compound  space group  system  functional  remark  result
NiCu  C2/m  (001) surface, 17.0 Å film  vdW-DF-cx  doubtful: it includes the strain energy of another functional's geometry  surface energy 2.56 J/m²
orthorhombic Ga3P2As  Pmn2_1, No. 31  neutral P self-interstitial (P_i), 24-atom supercell, referenced to the pure elements  DFT (r2SCAN)  -  formation energy 3.73 eV
monoclinic W2NiP3  C2/m, No. 12  (100) slab, film 12.1 angstroms in thickness  DFT (PBEsol)  -  calculated band gap 0.00 eV
triclinic TiN3Cl3  P-1, No. 2  S on the Cl site (S_Cl) (site 2 of 3), 1 in every 12 substituted  r2SCAN+rVV10  -  substitution energy 2.63 eV
Au5In3  Cmcm  Sn substituting for In (7-fold site), 1 in 12  DFT (PBEsol)  -  substitution energy 0.06 eV
rhombohedral TlCrC2O6  R-3, No. 148  -  r2SCAN+rVV10  -  largest spin moment on one atom 2.578 μB
hexagonal La2RhSi3  P6/mmm, No. 191  Al on the Si site (Al_Si), 1 in every 12 substituted  N12  -  substitution energy 0.90 eV
orthorhombic Cu2HgGeSe2Te2  Fmm2, No. 42  (110) slab, film 14.9 angstroms in thickness  DFT (r2SCAN)  -  surface energy 0.43 J/m²
tetragonal Ge3C2  I-4m2, No. 119  -  GFN1-xTB (tight binding)  -  density of states within about 0.4 eV of the Fermi level 0.017 states/eV per atom
NiAg7  Fmmm  -  PBEsol+DMFT  -  calculated band gap 0.00 eV
tetragonal PtCu2  I4_1/amd, No. 141  -  DFT (r2SCAN)  -  formation energy -0.16 eV per atom
monoclinic Ba2Cu2BiS5  C2/m, No. 12  -  r2SCAN+D3(BJ)-ATM  -  density of states within about 0.2 eV of the Fermi level 0.490 states/eV per atom